Crystal & Space group & System & Theory & Remark & Wind effective charge–resistivity product K for current along the hop direction (negative if the atom is pushed with the electrons) [μΩ·cm] \\
\hline
elemental ruthenium (Ru) & P63/mmc, hexagonal & migration of a substitutional Ir impurity atom into a neighboring V_Ru, 2.7 Å jump with fractional vector 1, 1, 0 & r2SCAN + a wind-force scattering model & this method missed its lab check; its sign is often wrong in transition metals & 47 \\
elemental tantalum (Ta) & Im-3m, cubic & migration of a substitutional Mo impurity atom into a neighboring V_Ta, 2.86 Å jump with fractional vector 0.5, 0.5, 0.5 & PBEsol + a wind-force scattering model & the same calculation in r2SCAN missed its lab check; its sign is often wrong in transition metals & 127 \\
W & Im-3m & jump of one solute Re atom into a neighboring W vacancy, 2.74 Å jump with fractional vector 0.5, 0.5, 0.5 & LAK + a wind-force scattering model & the same calculation in r2SCAN missed its lab check; the calculated sign isn't robust; its sign is often wrong in transition metals & -92 \\